{"compound": "a single Mo adatom on Ir(100)", "method": "r2SCAN+rVV10", "distance to the nearest Ir atom (at the easiest hop's saddle) [Å]": 2.27, "height above the clean surface's outermost atom (at the easiest hop's saddle) [Å]": 1.77, "Bader charge (at the easiest hop's saddle) [e]": 0.81, "magnitude of its Hirshfeld spin moment (at the easiest hop's saddle) [μB]": 1.15}